Simulation summary

Q: What does LDA give for Y3ScAg4 (Im-3m)?
A: The density of states within about 0.4 eV of the Fermi level is 0.891 states/eV per atom.

Task: estimate the MACE-MPA-0 (machine-learned potential) result for tetragonal Lu3N3O4Si2 (I-4m2).
Answer: shear modulus (Hill average) 118.8 GPa, Young's modulus (Hill average) 304.0 GPa, elastic constant C11 361.4 GPa, elastic constant C12 170.4 GPa, elastic constant C13 180.6 GPa and elastic constant C33 295.7 GPa

Q: What does LDA give for rhombohedral Be5STe4 (R3m)?
A: The theoretical band gap is 1.57 eV.

Task: estimate the GGA-PBEsol result for tetragonal CuHf2In (P4/mmm).
Answer: bulk modulus 122 GPa

In experiments on Sc2Ge2O7 (C2/m), the refractive index is 1.847.
Q: What does EV93 give for thortveitite-type scandium pyrogermanate?
A: The mean electronic relative permittivity is 3.680 and the long-wavelength refractive index (mean over directions) is 1.918.

Q: What does PET-OMat-S (machine-learned potential) give for LaPd4Al3 (R-3m) (remark: without LO-TO splitting)?
A: The highest zone-center phonon is 314 cm-1.

Task: estimate the r²SCAN result for Hf2CSn (R-3m).
Answer: formation energy -0.80 eV/atom

Q: What does PET-MAD-S 1.6 (machine-learned potential) give for tetragonal AlInN2 (P-4m2) (remark: doubtful)?
A: The mean lattice thermal conductivity at 300 K is 112.1 W/(m K), the lattice thermal conductivity across the c axis at 300 K is 126.9 W/(m K), the lattice thermal conductivity along the c axis at 300 K is 82.64 W/(m K) and the mean lattice thermal conductivity at 300 K with a single isotope of each element is 113.5 W/(m K).

Q: What does PET-OMat-S (machine-learned potential) give for CdZn2S2Se (Imm2)?
A: The mean lattice thermal conductivity at 300 K is 8.067 W/(m K) and the mean lattice thermal conductivity at 300 K with a single isotope of each element is 8.301 W/(m K).

Task: estimate the GGA-PBEsol result for cubic BiN2SbSr6 (Fm-3m).
Answer: formation energy -0.98 eV/atom

Task: estimate the rVV10 result for monoclinic BiSbTe5 (Cm) (-1% [010] uniaxial strain) (remark: without LO-TO splitting).
Answer: highest zone-center phonon 158 cm-1

Task: estimate the PBEsol+D3(BJ) result for SrLa2Hg3 (P4/mmm) (+3% shear strain between [100] and [001]).
Answer: density of states within about 0.2 eV of the Fermi level 0.966 states/eV per atom, energy relative to the unstrained cell 2.456 meV/atom and shear stress 0.935 GPa

Q: What does r2SCAN+rVV10 give for monoclinic HfS2Se2Sn (Pm)?
A: The formation energy is -1.06 eV/atom.

Task: estimate the AK13 result for monoclinic Na2S4SbSc (P2/m).
Answer: mean electronic relative permittivity 6.102 and long-wavelength refractive index (mean over directions) 2.470

Task: estimate the r²SCAN result for orthorhombic Be2N3P (Cmc21).
Answer: lowest optical phonon at the zone centre (negative if imaginary) 332.2 cm⁻¹, mean electronic relative permittivity 4.345 and long-wavelength refractive index (mean over directions) 2.084

Q: What does r2SCAN+rVV10 give for LaNiRuSi2 (I-4m2) (on the lattice of LaNiRuGe2)?
A: The density of states within about 0.2 eV of the Fermi level is 0.550 states/eV per atom.